bare Cu(111) versus bare amorphous Al2O3, initial uptake of HfCl4 with no inhibitor, p_precursor = 10 Pa; transition-state theory on optB88-vdW//r²SCAN+rVV10 (no better than guessing on published processes) (remark: r2SCAN+rVV10 missed its lab check on sticking probabilities; first steps on ideal surfaces, not a film's selectivity; one patch of a glass that a learned potential made; the limits are for a further step that takes 1 s or no time; this approach missed its lab check on selectivity; uptake on bare Al2O3 may be too high); lower limit of log10 of the uptake rate on Cu(111) over that on bare Al2O3 (150 °C): -8.1; lower limit of log10 of the uptake rate on Cu(111) over that on bare Al2O3 (250 °C): -9.6; lower limit of log10 of the uptake rate on Cu(111) over that on bare Al2O3 (350 °C): -10.6; upper limit of log10 of the uptake rate on Cu(111) over that on bare Al2O3 (150 °C): 0.0; upper limit of log10 of the uptake rate on Cu(111) over that on bare Al2O3 (250 °C): 0.0; upper limit of log10 of the uptake rate on Cu(111) over that on bare Al2O3 (350 °C): 0.0